First-principles data

We ran r2SCAN on MoTiGe2Si2 (Amm2) and found that its volume is 15 Å³/atom.
When NbTaMo4 (Cmmm) is calculated with PBEsol, the volume is 16 Å³/atom.
When silicon ditelluride (Ibam) (at 6 GPa) is calculated with SCAN+rVV10, the volume is 26 Å³/atom.
We ran LDA on Sn3P4 (P-43m) and found that its volume is 23 Å³/atom.
When AgCuSc2Se4 (I-42m) is calculated with vdW-DF-cx, the volume is 25 Å³/atom.
We ran vdW-DF3-opt1 on CsRbHCl (R3m) and found that its volume is 33 Å³/atom.
When Mo2Hf2SSe5Te2 (Pm) is calculated with r²SCAN+rVV10, the volume is 23 Å³/atom.
We ran SevenNet-0 (machine-learned potential) on Mo7NbTa4 (I4/mmm) and found that its volume is 17 Å³/atom.